Simulation summary

BeB<sub>7</sub>P<sub>8</sub> [F-43m], spin-orbit: if heavy / phonons alone in r2SCAN, at 300 K / r2SCAN electron-phonon resistivity at 300 K, SOC-corrected where applicable: 29.14 micro-ohm cm / conduction-electron mean free path at 300 K calculated with r2SCAN plus any correction for spin-orbit interaction: 9.5 nm
Rb<sub>3</sub>O [P6<sub>3</sub>/mcm], spin-orbit: if heavy / phonons alone in r2SCAN, at 300 K (remark: relaxed again to an a axis 6% longer than its try's) / r2SCAN electron-phonon resistivity at 300 K, SOC-corrected where applicable: 35.94 micro-ohm cm / conduction-electron mean free path at 300 K calculated with r2SCAN plus any correction for spin-orbit interaction: 16.3 nm
Cu<sub>3</sub>BeS<sub>4</sub> [I-42m], spin-orbit: if heavy / phonons alone in r2SCAN, at 300 K / r2SCAN electron-phonon resistivity at 300 K, SOC-corrected where applicable: 24.81 micro-ohm cm / conduction-electron mean free path at 300 K calculated with r2SCAN plus any correction for spin-orbit interaction: 8.7 nm
Sr2C12HF [P-6m2], spin-orbit: if heavy / phonons alone in r2SCAN, at 300 K / r2SCAN electron-phonon resistivity at 300 K, SOC-corrected where applicable: 9.04 micro-ohm cm / conduction-electron mean free path at 300 K calculated with r2SCAN plus any correction for spin-orbit interaction: 18.2 nm
CaMg<sub>5</sub>Au [Cmcm], spin-orbit: if heavy / the Boltzmann equation for a metal (on r2SCAN's electron-phonon coupling, with PBEsol's spin-orbit correction) / r2SCAN electron-phonon resistivity at 300 K, SOC-corrected where applicable: 13.50 micro-ohm cm / ρ<sub>ph</sub>(300 K) along the best-conducting direction (r2SCAN, SOC-corrected where applicable): 10.17 micro-ohm cm / resistivity anisotropy ρ<sub>max</sub>/ρ<sub>min</sub> (r2SCAN, with any spin-orbit correction): 1.85 / conduction-electron mean free path at 300 K calculated with r2SCAN plus any correction for spin-orbit interaction: 12.8 nm / electron momentum relaxation time at 300 K (Drude model): 15.7 fs / 300 K resistivity of 8-nm-wide square nanowires from r2SCAN, corrected for spin-orbit interaction where applicable: 20.6 micro-ohm cm
KLa<sub>3</sub>Se<sub>4</sub> [R-3m], spin-orbit: if heavy / phonons alone in r2SCAN, at 300 K / r2SCAN electron-phonon resistivity at 300 K, SOC-corrected where applicable: 74.29 micro-ohm cm / conduction-electron mean free path at 300 K calculated with r2SCAN plus any correction for spin-orbit interaction: 4.2 nm